DFT results

| Compound | Symmetry | System | Method | Isotropic ¹¹B hyperfine coupling a [MHz] | Axial ¹¹B hyperfine coupling b (A∥ = a + 2b) [MHz] | Quadrupole coupling eQVzz/h of ¹¹B [MHz] | Net spin on the atom (in its Voronoi cell) [electrons] |
|---|---|---|---|---|---|---|---|
| BN | F-43m | Si on B's site next to a vacancy of N, charge 0, spin 1, about C3v symmetry, nucleus: B with 4 N at 1.55 to 1.57 Å, 4.22 Å from the atom with the most spin, mean of 6 alike | PBEsol on HSE06 geometries | 5.92 | 1.04 | -0.08 | 0.015 |